MgFe2 (space group #227) by PBEsol → D(E) averaged from about 0.4 eV below to about 0.4 eV above EF 0.980 states/eV per atom, spin polarisation of the electronic states near the Fermi level -17.14 %, largest single-site spin moment (m_max) 1.641 Bohr magnetons
Ti2Nb3Ru5 (space group C2/m), (100) surface, 19.4 Å film by optB88-vdW → D(E) averaged from about 0.2 eV below to about 0.2 eV above EF 0.745 states/eV per atom